DFT results

formula	symmetry	case	method	result	expt.
ordered W0.5Mo0.5N	#164	-	PET-OMat-S (machine-learned potential)	lowest q = 0 optical phonon frequency ν_opt (minus sign if imaginary) 131.4 cm-1	-
zinc-blende InP	F-43m	-4.5% biaxial strain in the (001) plane, other dimensions held	SevenNet-0 (machine-learned potential)	lowest q = 0 optical phonon frequency ν_opt (minus sign if imaginary) 285.2 cm-1	-
beryllium oxide (BeO)	#136	-	PBE	lowest q = 0 optical phonon frequency ν_opt (minus sign if imaginary) 187.0 cm-1; ε∞ (isotropic average) 3.019	BeO (wurtzite, P63mc): electronic permittivity 2.95
MgAl2SnO6	#155	-	MACE-MPA-0+D3(BJ) (machine-learned potential)	lowest q = 0 optical phonon frequency ν_opt (minus sign if imaginary) -222.3 cm-1	-
Ba3In2O5Cl2	#139	-	PET-OMAD-S (machine-learned potential)	lowest q = 0 optical phonon frequency ν_opt (minus sign if imaginary) 14.53 cm-1	-
ordered PbTe0.75Se0.25	#221	-	MACE-MPA-0 (machine-learned potential)	lowest q = 0 optical phonon frequency ν_opt (minus sign if imaginary) -59.15 cm-1	-
InAlPAs	P3m1	-	LDA	lowest q = 0 optical phonon frequency ν_opt (minus sign if imaginary) 59.90 cm-1	-
InBNAs	#160	at the lattice parameters of InBNP	PBE	lowest q = 0 optical phonon frequency ν_opt (minus sign if imaginary) 102.0 cm-1	-